First-principles data

Formula; Symmetry; Method; r²SCAN bandgap including SOC [eV]
potassium lithium bismuth chloride (KLi2BiCl6); R-3, rhombohedral; r²SCAN + spin-orbit coupling; 3.36
silver copper fluoride (AgCuF4); I4/mcm, tetragonal; r²SCAN + spin-orbit coupling; 0.24
Al2Se2S; I4_1md, tetragonal; r²SCAN + spin-orbit coupling; 3.05
barium tin sulfide (BaSn3S4); Pm, monoclinic; r²SCAN + spin-orbit coupling; 0.98
FrNO2; P3_121, trigonal; r²SCAN + spin-orbit coupling; 2.76
potassium strontium iridium hydride (KSrIrH6); F-43m, cubic; r²SCAN + spin-orbit coupling; 3.21
Y2Si2O7; P21/m; r²SCAN + spin-orbit coupling; 5.27
CuTh2(PO4)3; C2/c, monoclinic; r²SCAN + spin-orbit coupling; 3.37